crystal	space group	theory	result
CdIn2SiN4	I-42m, #121	GGA-PBEsol	directionally averaged hole effective mass (harmonic mean) 0.954 m₀; Hill shear modulus 68.05 GPa; Hill Young's modulus E_H 178.5 GPa; elastic constant C11 226.1 GPa; elastic constant C12 124.8 GPa
Bi2S2Se	Immm, #71	TASK	directionally averaged hole effective mass (harmonic mean) 0.283 m₀